- intermetallic V2ZnAl (space group #123): DFT-PBEsol calculated density 5.987 g/cm³, average nearest-neighbour interatomic distance 2.585 Å, unit-cell parameter a 2.585 Å, c lattice constant 8.064 Å, average nearest-neighbor distance at the 12-coordinate V site 2.676 Å
- SbNbC2, sheet, +2.4% uniaxial strain in its plane, at right angles to a shortest lattice vector: DFT-PBE (remark: doubtful) electron affinity 5.1 eV
- ZrTa3WC5 (zirconium tantalum tungsten carbide) (space group #8), (010) in-plane biaxial strain of -0.75%: DFT-PBEsol volume per atom 11 Å³ per atom
- MgGaAlSe4 (magnesium gallium aluminum selenide) (space group #82), pressure: 1 GPa: DFT-HSE06 calculated lowest direct bandgap 3.406 eV